Calculated properties

With GW (G0W0@r2SCAN), we obtain for ordered In0.8Ga0.2P0.8Sb0.2 in Imm2 (3 GPa) a calculated smallest direct gap of 1.056 eV. Calculations on ordered In0.25Al0.5Ga0.25P0.25Sb0.75 in Cm with DFT (PBEsol) (remark: doubtful: the gap is so narrow that the bands may be inverted) yield a hole mass (harmonic mean over directions) of 0.124 m_e.